Calculated properties

When elpasolite Rb2NaAlF6 (Fm-3m) is calculated with r²SCAN, the mean atomic volume is 14 Å³ per atom.